Task: estimate the hybrid DFT (HSE06) result for CsGeBiI$_6$ (space group No. 163).
Answer: energy of formation -0.80 eV per atom

Task: estimate the hybrid DFT (HSE06) result for Pb4Sn4SeTe7 (space group R3m).
Answer: calculated band gap 0.62 eV